Computed values

| Compound | Space group | Case | Theory | Hole mass (harmonic mean over directions) [m_e] | Energy relative to the unstrained cell [meV/atom] | Uniaxial stress, positive in tension [GPa] |
|---|---|---|---|---|---|---|
| HfZrTi$_2$O$_8$ | Pm, no. 6 | +0.75% strain applied along the [010] axis | PBEsol | 3.124 | 0.270 | 0.675 |